When trimethyl(pyrrolidino)silane adsorbed on bare θ-TaN(0001), ending in Ta (undissociated, 1.12 molecules/nm²) is calculated with rev-vdW-DF2 (remark: the surface is metastable, as it has a lower form; at best metastable, as a reacted form is lower in r2SCAN+rVV10), the shortest interfacial N-Ta bond, adsorbate N to substrate Ta is 2.49 Å.